First-principles data

formula  symmetry  case  theory  strain energy per atom [meV per atom]  average in-plane normal stress (+ tensile, − compressive) [GPa]
MoNaCsCl6  #149  +1.2% (0001) biaxial strain  MACE-MPA-0 (machine-learned potential)  0.453  0.174